the first transition state in the aqueous cleavage of the Si-O bond of Si(OH)3-OSi(OH)F2 (a cluster model of SiO2) by HF, 3 further explicit waters, etchant at 1 mol/L, associative path; at this point: Si-F forms and 2 H transfers by B3LYP-D4/C-PCM => internuclear distance of the scissile Si–O bond to the leaving group 1.675 Å, unsigned wavenumber of the imaginary mode 167 cm^-1, incipient Si–F bond length 2.213 Å, ∠(incoming group···central atom–leaving group) 179 deg
the second transition state in the aqueous cleavage of the Si-O bond of Si(OSiH3)3-OH (a cluster model of SiO2) by HF2⁻, 3 further explicit waters, etchant at 1 mol/L, associative path; at this point: 2 H transfers by B3LYP-D4/C-PCM => internuclear distance of the scissile Si–O bond to the leaving group 1.765 Å, unsigned wavenumber of the imaginary mode 599 cm^-1
first intermediate in the aqueous cleavage of the Si-O bond of SiF3-OSi(CH3)3 (a cluster model of a silylated oxide or low-k film) by acid hydrolysis with H3O⁺, 3 further explicit waters, etchant at 1 mol/L, associative path; at this point: adduct by B3LYP-D4/C-PCM => internuclear distance of the scissile Si–O bond to the leaving group 1.628 Å
the first transition state in the aqueous cleavage of the Si-O bond of Si(OSiH3)2(CH3)-OSiH3 (a cluster model of a low-k organosilicate) by HF with HCl, 3 further explicit waters, etchant at 1 mol/L, its parts already together, associative path; at this point: Si-F forms and 3 H transfers by B3LYP-D4/C-PCM => internuclear distance of the scissile Si–O bond to the leaving group 1.644 Å, unsigned wavenumber of the imaginary mode 141 cm^-1, incipient Si–F bond length 2.088 Å, ∠(incoming group···central atom–leaving group) 84 deg
third transition state in the aqueous cleavage of the Si-O bond of Si(OSiH3)F2-OSiH3 (a cluster model of SiO2) by water (helped by ethylenediamine), 3 further explicit waters, etchant at 1 mol/L, associative path; at this point: H transfer by B3LYP-D4/C-PCM => internuclear distance of the scissile Si–O bond to the leaving group 1.667 Å, unsigned wavenumber of the imaginary mode 838 cm^-1
the second transition state in the aqueous cleavage of the Si-O bond of Si(OSiH3)2F-OSiH3 (a cluster model of SiO2) by water (helped by NH3), 3 further explicit waters, etchant at 1 mol/L, associative path; at this point: 2 H transfers by B3LYP-D4/C-PCM => internuclear distance of the scissile Si–O bond to the leaving group 1.657 Å, unsigned wavenumber of the imaginary mode 570 cm^-1
second transition state in the aqueous cleavage of the Si-O bond of Si(NH2)3-OSiH3 (a cluster model of silicon oxynitride) by water (helped by H3PO4), 3 further explicit waters, etchant at 1 mol/L, associative path; at this point: H transfer by B3LYP-D4/C-PCM => internuclear distance of the scissile Si–O bond to the leaving group 1.705 Å, unsigned wavenumber of the imaginary mode 849 cm^-1
third intermediate in the aqueous cleavage of the Si-O bond of SiF3-OSO2OH (a cluster model of SiO2 in sulfuric acid) by water (helped by H3PO4), 3 further explicit waters, etchant at 1 mol/L, associative path; at this point: adduct by B3LYP-D4/C-PCM => internuclear distance of the scissile Si–O bond to the leaving group 1.864 Å
first intermediate in the aqueous cleavage of the Si-O bond of SiF3-OH by OH⁻, 3 further explicit waters, etchant at 1 mol/L, associative path; at this point: adduct by B3LYP-D4/C-PCM => internuclear distance of the scissile Si–O bond to the leaving group 1.672 Å
third intermediate in the aqueous cleavage of the Si-O bond of Si(OH)2-O in the ring Si(OH)2O(Si(OH)2O)3 (a cluster model of SiO2) by HF2⁻, 3 further explicit waters, etchant at 1 mol/L, associative path; at this point: adduct by B3LYP-D4/C-PCM => internuclear distance of the scissile Si–O bond to the leaving group 1.911 Å, new-bond length d(Si–F) 1.720 Å, angle θ between the newly formed bond and the bond to the leaving group (LG) 177 deg
first transition state in the aqueous cleavage of the Si-O bond of Si(C2H5)(OH)2-OSiH3 (a cluster model of a low-k film or a silane's monolayer) by water (helped by H3PO4), 3 further explicit waters, etchant at 1 mol/L, associative path; at this point: Si-O forms by B3LYP-D4/C-PCM => internuclear distance of the scissile Si–O bond to the leaving group 1.699 Å, unsigned wavenumber of the imaginary mode 110 cm^-1, incipient Si–O bond length 2.323 Å, ∠(incoming group···central atom–leaving group) 173 deg
product complex of the gas-phase ligand exchange Ir(acac)(cod) + SiH2Cl2 → Ir(cod)Cl + SiH2ClOC(CH3)(CHC(CH3)(O)), singlet; acac: acetylacetonate, cod: 1,5-cyclooctadiene by ωB97X-D3(BJ) => Si–O distance (bond formed in the reaction) 1.72 Å, Si-O Mayer bond order (bond formed by the reaction) 1.57
third intermediate in the aqueous cleavage of the Si-O bond of Si(NH2)2(OH)-OSiH3 (a cluster model of silicon oxynitride) by HF2⁻, 3 further explicit waters, etchant at 1 mol/L, associative path; at this point: adduct by B3LYP-D4/C-PCM => internuclear distance of the scissile Si–O bond to the leaving group 1.775 Å, new-bond length d(Si–F) 1.718 Å, angle θ between the newly formed bond and the bond to the leaving group (LG) 91 deg
reactant complex (RC) for Si(CH3)3(OCH3) + Si(NH2)(OSiH3)3 → Si(CH3)3(NH2) + Si(OCH3)(OSiH3)3 in the gas phase, singlet; second reactant: a molecular model of an amino group on oxide; surface modeled: silicon oxynitride by ωB97X-D3(BJ) => Si–O distance (bond formed in the reaction) 3.78 Å, Si-O Mayer bond order (bond formed by the reaction) 0.00
first intermediate in the aqueous cleavage of the Si-O bond of Si(OH)3-OB(OH)3⁻ (a cluster model of borosilicate glass) by water, 3 further explicit waters, in pure water, associative path; at this point: adduct by B3LYP-D4/C-PCM => internuclear distance of the scissile Si–O bond to the leaving group 1.661 Å
intermediate in the aqueous cleavage of the Si-O bond of Si(OH)3-OAl(OH)3⁻ (a cluster model of a silicate of Al) by water, 3 further explicit waters, in pure water, associative path; at this point: adduct by B3LYP-D4/C-PCM => internuclear distance of the scissile Si–O bond to the leaving group 1.891 Å
first transition state in the aqueous cleavage of the Si-O bond of Si(OH)2F-OSiH3 (a cluster model of SiO2) by acid hydrolysis with H3O⁺, 2 further explicit waters, etchant at 1 mol/L, associative path; at this point: Si-O forms and H transfer by B3LYP-D4/C-PCM => internuclear distance of the scissile Si–O bond to the leaving group 1.737 Å, unsigned wavenumber of the imaginary mode 74 cm^-1, incipient Si–O bond length 2.078 Å, ∠(incoming group···central atom–leaving group) 178 deg
second transition state in the aqueous cleavage of the Si-O bond of SiH3-OH by HF with H3O⁺, 3 further explicit waters, etchant at 1 mol/L, its parts already together, associative path; at this point: Si-O breaks and H transfer by B3LYP-D4/C-PCM => internuclear distance of the scissile Si–O bond to the leaving group 2.368 Å, unsigned wavenumber of the imaginary mode 334 cm^-1
transition state of the gas-phase reaction Hf(CH3O)(MeCp)2(CH3) + cyclo[NHSiH2NHSiH2] → Hf(NHSiH2NHSiH2OCH3)(MeCp)2(CH3), singlet path, step 2 of 2; second reactant: a molecular model of a silazane ring of two Si; surface modeled: silicon nitride by ωB97X-D3(BJ) => Si–O distance (bond formed in the reaction) 1.69 Å, Si-O Mayer bond order (bond formed by the reaction) 0.91
third transition state in the aqueous cleavage of the Si-O bond of Si(OH)2-O in the ring Si(OH)2O(SiH2O)2 (a cluster model of strained SiO2) by H3PO4, 3 further explicit waters, etchant at 1 mol/L, associative path; at this point: Si-O breaks and 2 H transfers by B3LYP-D4/C-PCM => internuclear distance of the scissile Si–O bond to the leaving group 1.989 Å, unsigned wavenumber of the imaginary mode 599 cm^-1
reactant-complex minimum on the gas-phase potential energy surface for Si(OCH3)3(CH2CH2CH3) + Si(OH)(OSiH3)3 → Si(OCH3)2(CH2CH2CH3)(OSi(OSiH3)3) + CH3OH, singlet; second reactant: a molecular model of a lone silanol; surface modeled: silica by ωB97X-D3(BJ) => r(Si–O) of the scissile bond 1.65 Å, MBO(Si–O) for the bond broken during the reaction 1.07, r(H–O) of the scissile bond 0.98 Å, MBO(H–O) for the bond broken during the reaction 0.90, Si–O distance (bond formed in the reaction) 3.72 Å, Si-O Mayer bond order (bond formed by the reaction) 0.00
second transition state in the aqueous cleavage of the Si-O bond of Si(OH)3-OZr(OH)3 (a cluster model of a silicate of Zr) by HF with H3O⁺, 3 further explicit waters, etchant at 1 mol/L, its parts already together, associative path; at this point: 3 H transfers by B3LYP-D4/C-PCM => internuclear distance of the scissile Si–O bond to the leaving group 1.734 Å, unsigned wavenumber of the imaginary mode 529 cm^-1
second intermediate in the aqueous cleavage of the Si-O bond of Si(OSiH3)2(OH)-OSiH3 (a cluster model of SiO2) by NH2OH (by its O), 3 further explicit waters, etchant at 1 mol/L, associative path; at this point: adduct by B3LYP-D4/C-PCM => internuclear distance of the scissile Si–O bond to the leaving group 1.885 Å
third TS in the Si-O bond-breaking reaction between HF2⁻(aq) and the SiO2 model cluster Si(OSiH3)(OH)2-OH, 3 further explicit waters, etchant at 1 mol/L, associative path; at this point: Si-O breaks by B3LYP-D4/C-PCM => internuclear distance of the scissile Si–O bond to the leaving group 2.254 Å, unsigned wavenumber of the imaginary mode 142 cm^-1
second saddle point on the path by which H3PO4 and H3O⁺ together cleave the Si–O bond of the SiO2 model compound Si(OSiH3)F2-OSiH3 in water, 3 further explicit waters, etchant at 1 mol/L, its parts already together, associative path; at this point: H transfer by B3LYP-D4/C-PCM => internuclear distance of the scissile Si–O bond to the leaving group 1.639 Å, unsigned wavenumber of the imaginary mode 469 cm^-1
the first transition state in the aqueous cleavage of the Si-O bond of Si(CH3)(OH)2-OSiH3 (a cluster model of a low-k organosilicate) by H2PO4⁻, 3 further explicit waters, etchant at 1 mol/L, associative path; at this point: Si-O forms by B3LYP-D4/C-PCM => internuclear distance of the scissile Si–O bond to the leaving group 1.699 Å, unsigned wavenumber of the imaginary mode 88 cm^-1, incipient Si–O bond length 2.215 Å, ∠(incoming group···central atom–leaving group) 175 deg
third intermediate in the aqueous cleavage of the Si-O bond of Si(OH)3-OH by HF with HCl, 3 further explicit waters, etchant at 1 mol/L, its parts already together, associative path; at this point: adduct by B3LYP-D4/C-PCM => internuclear distance of the scissile Si–O bond to the leaving group 1.991 Å, new-bond length d(Si–F) 1.672 Å, angle θ between the newly formed bond and the bond to the leaving group (LG) 178 deg
intermediate in the aqueous cleavage of the Si-O bond of C6H18O3Si3 (SMILES C[Si]1(C)O[Si](C)(C)[O:2][Si:1](C)(C)O1, between its mapped atoms) by OH⁻, 3 further explicit waters, etchant at 1 mol/L, associative path; at this point: adduct by B3LYP-D4/C-PCM => internuclear distance of the scissile Si–O bond to the leaving group 1.880 Å
intermediate state in Si-O bond cleavage by OH⁻(aq) in SiO2 represented by the cluster Si(OH)2F-OSi(OH)3, 4 further explicit waters, etchant at 1 mol/L, associative path; at this point: adduct by B3LYP-D4/C-PCM => internuclear distance of the scissile Si–O bond to the leaving group 1.691 Å
first intermediate in the aqueous cleavage of the Si-O bond of Si(OH)3-OSiF3 (a cluster model of SiO2) by water (helped by H3PO4), 3 further explicit waters, etchant at 1 mol/L, associative path; at this point: adduct by B3LYP-D4/C-PCM => internuclear distance of the scissile Si–O bond to the leaving group 1.729 Å
fourth transition state in the aqueous cleavage of the Si-O bond of Si(OH)2F-OSiH3 (a cluster model of SiO2) by NH3, 3 further explicit waters, etchant at 1 mol/L, associative path; at this point: Si-O breaks by B3LYP-D4/C-PCM => internuclear distance of the scissile Si–O bond to the leaving group 2.253 Å, unsigned wavenumber of the imaginary mode 87 cm^-1
third transition state in the aqueous cleavage of the Si-O bond of Si(OSiH3)F2-OSiH3 (a cluster model of SiO2) by water (helped by NH4⁺), 3 further explicit waters, etchant at 1 mol/L, associative path; at this point: H transfer by B3LYP-D4/C-PCM => internuclear distance of the scissile Si–O bond to the leaving group 1.649 Å, unsigned wavenumber of the imaginary mode 221 cm^-1